orthorhombic RhGe in Pnma, face: (0 1 1), rich: Rh; r2SCAN; surface energy of the most stable (011) termination in the Rh-rich limit 1.34 J m⁻²; work function Φ of the lowest-energy (011) surface termination at the Rh-rich limit 4.58 eV